ordered Ba0.5Sr0.5Al2O4 (Imm2, #44), hydrogen substitutional on oxygen (site 2 of 3), 6.25% H doping by HSE -> computed widest gap near the Fermi level 3.546 eV, computed gap between filled and empty levels 1.672 eV, net spin moment of the cell 1 μB, largest spin moment on one atom 0.119 μB
TiLi2K2S4 (P1, #1) by MACE-MPA-0+D3(BJ) (machine-learned potential) -> volume 23.0 Å³/atom
Tl2SrO2 (R-3m, #166) by r²SCAN+D3(BJ) -> lattice constant a 3.609 Å, lattice constant c 27.49 Å, density 8.490 g/cm³, mean distance to the nearest neighbour 2.547 Å, mean distance from Sr to its 6 nearest neighbours 2.524 Å
TaSe2 (R-3m), sheet, 4 layers by rVV10 -> cleavage energy 0.48 J/m2
(100) MoW2Ta3 surface (P2/m, #10), 8.4 Å thin film by optB88-vdW -> work function 4.16 eV
SnTi2NbS8 (C2, #5), indium substitutional on titanium (site 1 of 2), 1 in every 8 substituted by HSE06+D3(BJ) -> density of states within about 0.4 eV of the Fermi level 0.185 states/eV per atom
Heusler GaRu2V, iron substitutional on ruthenium, 1 in every 16 substituted by PET-OMat-S (machine-learned potential) -> substitution energy 0.45 eV
GaNi3Ca2Ge4 (P-4m2, #115), neutral nickel antisite on the germanium site (site 2 of 3), cell size N_atoms = 30 by GGA-PBEsol -> density of states within about 0.4 eV of the Fermi level 0.499 states/eV per atom